Computed values

According to RPBE//r2SCAN+rVV10, the reaction SiH2Cl2(g) → SiHCl2* + H* (dissociative adsorption) at the two atoms of one dimer (bare Si and bare Si) on otherwise Br-passivated Si(001)-2×1 surface (2.36 nm² slab cell) (remark: not checked against measurements) has a ΔE_ads before reaction (negative if bound) of 0.17 eV and a reaction energy from separated reactants to product of -1.08 eV.
At the HSE06-D3(BJ)//r2SCAN+rVV10 level, the etch step (*O)3SiF + CF2(g) → (*O)2SiF-CF2-*O (CF2 inserting into the Si-O back bond) on α-cristobalite SiO2(101) surface with 4.9 single silanols/nm² (periodic slab with a lateral area of 1.63 nm²) (remark: not checked against measurements) shows an energy of adsorption before reaction (negative = favourable) of -0.40 eV and a product energy relative to the separated reactants of -0.79 eV.